Computed values

NiMn2Zn (P4/mmm) was studied in r²SCAN, where its atomic volume equals 13 A^3/atom.
vacancy-ordered double perovskite cesium hexachlorotungstate(IV) was studied in GGA-PBE, where its bulk modulus B_0 equals 9 GPa.
WZrSeTe3 (P3m1) (uniaxially strained by -0.75% along [1-100]) was studied in rev-vdW-DF2, where its atomic volume equals 26 A^3/atom.
Ta2O5 (tantalum pentoxide) (Pmmn) (uniaxially strained by -1.5% along [001]) was studied in GGA-PBEsol, where its direction-averaged hole mass m_h (harmonic mean) equals 2.041 m0, its strain energy equals 7.037 meV atom⁻¹ and its uniaxial tensile stress (negative in compression) equals -10.82 GPa.
Li2SnMoO6 (R3) was studied in GGA-PBE (remark: doubtful), where its direction-averaged hole mass m_h (harmonic mean) equals 6.031 m0.
Within RPBE+D3, InAl3P2As2 (Pmm2) (lattice fixed to that of GaAl3P2As2) is found to have a calculated direct band gap of 1.418 eV.
Co2PdNi (P-6m2) was studied in GGA-PBE, where its lattice constant a equals 2.601 angstrom, its lattice parameter c equals 8.336 angstrom, its ρ_calc equals 9.623 g/cm3 and its mean NN distance equals 2.505 angstrom.
Within GGA-PBE, Ti2Cr2AlN3 (P63mc) (-4.5% biaxial strain in the (0001) plane, other dimensions held) is found to have a density of states within about 0.4 eV of the Fermi energy of 0.620 states/eV per atom, a strain energy of 71.86 meV atom⁻¹ and an average in-plane normal stress (+ tensile, − compressive) of -24.47 GPa.
CuAu-ordered AlGaAs2 (P-4m2) was studied in HSE, where its calculated energy gap equals 2.0 eV.
LaPtCdCu (F-43m) was studied in GGA-PBEsol, where its ρ_calc equals 10.51 g/cm3, its mean NN distance equals 2.969 angstrom, its lattice constant a equals 6.857 angstrom and its ⟨d⟩ from the Pt site to its 8 NNs equals 2.969 angstrom.
GeSi3 (P2/m) (uniaxially strained by +0.5% along [100]) was studied in HSE06@PBE, where its calculated direct band gap equals 0.989 eV.
Sr2ZrTiO6 (Amm2) was studied in r2SCAN+rVV10 (remark: doubtful: it includes the strain energy of another functional's geometry), where its E_f equals -3.6 eV atom⁻¹.
Within r2SCAN+SOC, Au4PbSiP4 (Amm2) (remark: doubtful: it includes the strain energy of another functional's geometry) is found to have an E_f of 0.0 eV atom⁻¹.
Within GGA-PBE, CaCuOS (Pmmm) is found to have a lattice constant a of 3.691 angstrom, a b lattice parameter of 4.066 angstrom, a lattice parameter c of 4.485 angstrom, a ρ_calc of 3.743 g/cm3 and a mean NN distance of 2.264 angstrom.
Within GGA-PBE, SmMn5Ga7 (Imm2) is found to have an E_f of -0.2 eV atom⁻¹.
Within GGA-PBE, a 2D form of ZnSnO2 is found to have a mean NN distance of 2.081 angstrom, a distance between the outermost atomic planes of 1.583 angstrom, a lattice constant a of 3.935 angstrom and a ⟨d⟩ from the Zn site to its 4 NNs of 2.019 angstrom.